amorphous In2O3, O atom (bonded to 4 In at 2.05 to 2.28 Å), defect-free, quenched sample 5 by HSE06 on r2SCAN geometries (remark: such values missed their lab check; a learned potential made the glass) → quadrupole coupling C_Q of ¹⁷O 2.80 MHz
COOH on C₆H₆-precovered Mo(321) (1.2 C₆H₆/nm²), lateral cell area: 1.67 nm² by optB88-vdW//rev-vdW-DF2 (remark: the same calculation in rev-vdW-DF2 missed its lab check on clean surfaces) → formation energy (against H2O(g), CH4(g) and H2(g)) 0.26 eV
cubic Cu (Fm3̄m, cubic), solute Zn on the (111) surface, close-packed B step (triangular riser) of the non-reconstructed (332) vicinal face, 11.7 Å terrace width, Zn line density 1 per 7.6 Å of step by PBEsol (remark: the same calculation in r2SCAN+rVV10 missed its lab check; sensitive to the k-mesh) → binding energy to the step (from its best terrace site to its best step site, positive if it gathers at steps) 0.08 eV, change in the step energy per length (on moving the Zn from the terrace to the step) -11 meV/Å, log10 of the ratio of its best step site's occupancy to its best terrace site's (dilute Boltzmann estimate at 25 °C) 1.4, log10 of the ratio of its best step site's occupancy to its best terrace site's (dilute Boltzmann estimate at 200 °C) 0.9, log10 of the ratio of its best step site's occupancy to its best terrace site's (dilute Boltzmann estimate at 400 °C) 0.6
gaseous WOI2, name: diiodooxotungsten by G0W0@ωB97X-D3(BJ)//ωB97X-D3(BJ) (remark: not checked against measurements) → binding energy of occupied level 7 (counted from the highest, with levels of like energy grouped) 10.7 eV, binding energy of occupied level 8 (counted from the highest, with levels of like energy grouped) 11.2 eV, binding energy of occupied level 9 (counted from the highest, with levels of like energy grouped) 11.4 eV, binding energy of occupied level 10 (counted from the highest, with levels of like energy grouped) 12.3 eV, binding energy of occupied level 11 (counted from the highest, with levels of like energy grouped) 12.6 eV, binding energy of occupied level 12 (counted from the highest, with levels of like energy grouped) 13.8 eV
reaction Ir(EtCp)(CO)2* → Ir(cyclo[C(CHCH3)CHCHCHCH])(CO)2* + H* on Ir(111) precovered with 5.6 CO per nm², lateral cell area: 1.61 nm² by RPBE//rev-vdW-DF2 (remark: any barrier to entering the layer is left out) → energy of the transition state relative to the gas-phase reactant 1.76 eV
vitreous GeS₂, reaction S-S + HCl → S-Cl + H-S of one molecule with one S-S bond, single 2.05 Å S–S bond, a low-TS choice, attacked S linked to 1 S and 1 Ge, leaving S linked to 1 S and 1 Ge at an angle of 100° to the bond by r2SCAN+rVV10 (remark: a learned potential made the glass; the highest of 2 saddles; rough, as the saddle's unstable mode wasn't resolved; the attacked bond doesn't fully break) → zero-point correction to the transition-state energy (relative to the free gas and the empty glass) 0.07 eV
cleavage of one H atom from adsorbed NH₃ to form NH₂* and H* on the Sc/Si termination of ScSi(010) (axes chosen so that c < a < b) by optB88-vdW//rev-vdW-DF2 (remark: not checked against measurements) → reaction energy (each species adsorbed separately) -0.84 eV
(101) surface of α-cristobalite SiO₂ with a single-silanol density of 4.9 nm⁻², C atom (in C5CrO5; bonded to O and Cr; C-O 1.15 Å, C-Cr 1.83 Å) of the adsorbed product of the step Cr(CO)6 → Cr(CO)5* + CO, at a coverage of 0.61/nm² by HSE06 ΔSCF on r2SCAN+rVV10 geometries (remark: not checked against measurements; the product may have lower forms; less sure, as electrons probably drifted into a level that the hole pulls down) → core-level C 1s binding-energy shift (relative to C bonded to O and Cr in gaseous Cr(CO)6) -1.60 eV
gaseous NbCl4(thf), name: tetrachloro(tetrahydrofuran)niobium by ωB97M-V//ωB97X-D3(BJ) (remark: not checked against measurements) → adiabatic ionization energy 7.28 eV
reaction AlH(iPr-amd)* → AlH* + iPr-amd* on Al-terminated Ni2Al3(10-11), iPr-amd: N,N'-diisopropylacetamidinate by harmonic transition-state theory on RPBE//rev-vdW-DF2 → log10 of the forward rate constant in s⁻¹ (200 °C) 1.0, log10 of the forward rate constant in s⁻¹ (300 °C) 3.2, log10 of the forward rate constant in s⁻¹ (400 °C) 4.7, log10 of the backward rate constant in s⁻¹ (300 °C, per site at unit coverages) -3.7
monoclinic HfO₂ (P2₁/c, monoclinic), aluminum–aluminum defect pair (Al_Hf–Al_Hf), charge -1, spin 1/2, about C1 symmetry, nucleus: Hf with 7 O at 2.02 to 2.32 Å, 2.18 Å from the atom with the most spin by DD-PBE0 on HSE06 geometries (remark: this charge is never the stable one; the isotropic part lacks core polarization) → isotropic ¹⁷⁷Hf hyperfine coupling a -1.18 MHz, axial ¹⁷⁷Hf hyperfine coupling b (A∥ = a + 2b) 1.39 MHz
pristine Ti(0001), adsorbed product of the step H2O → OH* + H* (H2O dissociates at a bond to H), at a coverage of 0.84/nm² by r2SCAN on r2SCAN+rVV10 geometries (remark: the product may have lower forms) → work function with the adsorbate 4.17 eV
amorphous indium gallium zinc oxide with an atomic ratio of In:Ga:Zn = 2:3:1, Ga atom (bonded to 4 O; 3.51 Å from the defect) at interstitial H (charge -1; as a hydroxyl; nearest metals Zn at 2.3 Å, Zn at 2.4 Å, Ga at 2.5 Å, Ga at 2.6 Å and Zn at 2.7 Å) by LAK on r2SCAN geometries (remark: such values missed their lab check; a learned potential made the glass; metals trap two of the electrons, and in HSE06 such forms are almost never as stable as charge +1) → quadrupole coupling C_Q of ⁷¹Ga -15.0 MHz
HfZrO₄ (Pc, monoclinic), yttrium–tantalum defect pair (Y_Zr–Ta_Hf), polar orthorhombic phase, Hf and Zr in alternate (001) planes, charge +1, spin 1/2, about C1 symmetry, nucleus: O with 2 Hf at 2.11 to 2.16 Å, 1 Y at 2.38 Å and 1 O at 2.39 Å, with the most spin by DD-PBE0 on HSE06 geometries (remark: a lower, rearranged state exists) → isotropic ¹⁷O hyperfine coupling a -45.1 MHz, axial ¹⁷O hyperfine coupling b (A∥ = a + 2b) -99.7 MHz, quadrupole coupling eQVzz/h of ¹⁷O -10.9 MHz, net spin on the atom (in its Voronoi cell) 0.642 electrons
amorphous indium gallium zinc oxide with an atomic ratio of In:Ga:Zn = 1:1:2, O atom (bonded to 1 Ga and 2 Zn; 3.89 Å from the defect) at interstitial H (charge -1; as a hydroxyl; nearest metals Zn at 2.5 Å, Ga at 2.5 Å, Zn at 2.6 Å, Ga at 2.7 Å and Zn at 2.8 Å) by LAK on r2SCAN geometries (remark: such values missed their lab check; a learned potential made the glass; metals trap two of the electrons, and in HSE06 such forms are almost never as stable as charge +1; includes a lasting rearrangement of the glass) → quadrupole coupling C_Q of ¹⁷O 3.93 MHz
W_2 cluster on the bare (0001) surface of hexagonal La₂O₃, unreacted adsorbed state by rev-vdW-DF2 (remark: the same calculation in r2SCAN+rVV10 missed its lab check) → energy of the heaped or upright form less the flat-lying form 2.00 eV
a Si vacancy near the interface of nitrided SiO2 on Si0.75Ge0.25(110) strained to Si, 2.7 Å into the Si0.75Ge0.25 from interface 1, at a site bonded to 2 Ge + 2 Si by HISS (remark: one site in one model; a nearby site is lower; a lower state of another sort isn't counted; the defect moves or rebonds away from this site; includes a wider rearrangement of the stack; its rebonding leaves an atom further out short of a bond; the same calculation in HSE06 missed its lab check) → transition level above valence band of Si0.75Ge0.25 (0/-1) 1.07 eV
subsurface P interstitial in W(100), 1.2 P/nm², most stable site at a depth of 2.15–4.3 Å by BEEF-vdW on rescaled rev-vdW-DF2 geometries (remark: the same calculation in rev-vdW-DF2 missed its lab check on pure metals; metastable, as a structure with a displaced host atom lies over 1 eV lower) → absorption energy (P taken from gaseous PH3 minus 3/2 H2, negative if exothermic) 4.80 eV, energy relative to P on the surface 8.15 eV
wurtzite AlN (P63mc), Hf on Al's site next to interstitial H, charge -1, C1 symmetry by r²SCAN → mean distance from H to 2 Al neighbours (for the defect's H) 1.797 Å, net spin moment 1 μB
Sn diffusion along the coincident-site Rh(111)/SiO₂(0001) heterointerface (O-terminated α-quartz SiO₂), periodic interface cell with 13:4 surface cells, 13.9° between the lattices, SiO₂ strain -1.5% × -1.5% by RPBE (remark: the same calculation in r2SCAN missed its lab check; an idealized interface; metastable, as the host can rebuild around the defect; may depend on the cell's width) → migration barrier of the Sn interstitial or interstitialcy (along [-101]) 2.80 eV, migration barrier of the Sn interstitial or interstitialcy (along [1-21]) 2.80 eV
amorphous indium gallium zinc oxide with an atomic ratio of In:Ga:Zn = 1:3:6, O vacancy with one H 2.3 Å away (charge 0; as H on metal; the missing O was bonded to 1 Ga and 2 Zn; the metals nearest to the vacant site are Ga at 1.7 Å, Zn at 1.8 Å, Zn at 2.2 Å, Zn at 2.6 Å and Ga at 3.2 Å) by LAK on r2SCAN geometries (remark: not checked against measurements; a learned potential made the glass; this form is never the stable one in HSE06) → standard deviation of the whole ESR pattern from In, Ga and H hyperfine splittings 96.3 mT, standard deviation of the whole ESR pattern from In, Ga and H hyperfine splittings (without the nucleus that adds most) 10.2 mT, participation ratio of the spin (as a share of a cell of about 150 atoms) 0.042
1T-HfS₂, gadolinium at the hafnium position (Gd_Hf) by HSE06 (remark: not checked against measurements) → highest stable charge 0.00 e, lowest stable charge -1 e
amorphous In-Ga-Zn oxide (In:Ga:Zn = 1:3:2), Ga atom (bonded to 4 O; 3.44 Å from the defect) at an O vacancy holding two H (charge +2; as one H on metal and a hydroxyl; the missing O was bonded to 2 Ga and 2 Zn; nearest metals Zn at 1.5 Å, Ga at 1.9 Å, Zn at 2.2 Å, Ga at 2.3 Å and Ga at 3.3 Å) by r²SCAN (remark: such values missed their lab check; a learned potential made the glass) → quadrupole coupling C_Q of ⁷¹Ga -12.8 MHz, field-gradient asymmetry η 0.24
vitreous MgAl₂O₄, one Kr atom, at rest in the lowest-energy site of one cell, centered 1.63 Å from the nearest atom of the pristine glass, shortest contact Kr–O 2.63 Å by r2SCAN+rVV10 (remark: a learned potential made the glass; bonds of the glass change) → Bader charge of Kr -0.04 e, largest displacement of an atom of the glass 1.36 Å, strain energy of the glass 1.30 eV
monoclinic ZrO2 (P21/c), Se on O's site, on the O site with 3 Zr neighbours at a mean 2.09 Å, net spin 1 μB at charge +3 and 0 μB at charge +2 by DD-r2SCAN (remark: it has rearranged away from the named sites; one charge is never the lowest (negative U); such values missed their lab check) → relaxation energy (charge +3, from the geometry of charge +2) 0.98 eV, Huang Rhys factor (charge +3, from the geometry of charge +2) 25, effective phonon energy (charge +3, along the +3/+2 configuration coordinate) 33 meV, relaxation energy (charge +2, from the geometry of charge +3) 1.07 eV, Huang Rhys factor (charge +2, from the geometry of charge +3) 28, effective phonon energy (charge +2, along the +3/+2 configuration coordinate) 33 meV
an extra La atom in amorphous Y2O3, Fermi level at mid-gap by HSE06 on r2SCAN geometries (remark: not checked against measurements; a learned potential made the glass; this method may prefer other sites) → most stable charge state 3 e
clean Si0.5Ge0.5(001)-2×1, band of the rock of SiH2 bonded to C and Si (mixed with the motion of the slab's own bonds; Si-Si stretch of SiH2 bonded to C and Si; one mode per cell) at the reacting site after the step SiH3CH3(g) → SiH2CH3* + H* (at the two atoms of one dimer (bare Si and bare Si)), 2.5 nm² cell by rev-vdW-DF2 (remark: the product may have lower forms) → harmonic wavenumber 434 cm-1
lone Sc adatom on a suspended 1T-PtSe₂ sheet, one layer thick, with a single Pt vacancy by rev-vdW-DF2 on r2SCAN+rVV10 geometries (remark: the same calculation in r2SCAN+rVV10 missed its lab check; may not be converged; the atom pulls one of the sheet's from its place) → energy relative to the free atom (at the transition state for passing through) -5.54 eV, energy relative to an adatom on the pristine sheet (at the transition state for passing through) -1.31 eV
β-ZrF4(100) with one added ZrF4 unit, reaction Zr* + 4 F* + 4 Htfac(g) → Zr(tfac)4(g) + 4 HF(g) (tfac = trifluoroacetylacetonate) at the added Zr atom (originally bonded to 6 F), 1.54 nm² cell by RPBE//r2SCAN+rVV10 (remark: r2SCAN+rVV10 missed its lab check on which materials etch) → overall reaction energy per atom removed 1.54 eV
P21/c-phase Hf₀.₅Zr₀.₅O₂ with 3.12% of the cation sites taken by Ga and 1.56% of the anion sites taken by F, cell and ions relaxed to zero stress, single Zr₁₆Hf₁₅GaO₆₃F SQS cell by r2SCAN+rVV10 (remark: not checked against measurements) → Hill bulk modulus 182 GPa, Hill shear modulus 93 GPa
anatase-phase TiO₂ in which 3 P and 1 Li replace Ti atoms in a cell of 16 formula units, most stable arrangement identified, P1 cell fully relaxed at 0 GPa, ideal anatase axis convention with a ≤ b by PBEsol (remark: not checked against measurements) → lattice constant a 3.755 Å, lattice constant b 3.799 Å, lattice constant c 9.973 Å, volume per formula unit 35.51 Å³, largest deviation of a cell angle from 90° 3.1 degrees
surface reaction CH₃CC_ads → CH₂CC_ads + H_ads on CoSi₂(110), Co/Si termination by RPBE//rev-vdW-DF2 → activation barrier from the adsorbed reactant 1.41 eV